DFT results

Compound & System & Method & Remark & ⁶⁷Zn HFC tensor eigenvalue of least magnitude [MHz] & Intermediate-magnitude principal value of the ⁶⁷Zn hyperfine tensor [MHz] & ⁶⁷Zn HFC tensor eigenvalue of greatest magnitude [MHz] \\
\hline
wurtzite ZnO & ($\mathrm{Al_{Zn}}$ + $\mathrm{Ag_{Zn}}$) complex, charge +1, spin 1/2, about C1 symmetry, nucleus: Zn with 4 O at 1.95 to 2.03 Å, 3.35 Å from the atom with the most spin & HSE06 & the isotropic part lacks core polarization & -6.61 & -7.68 & -10.0 \\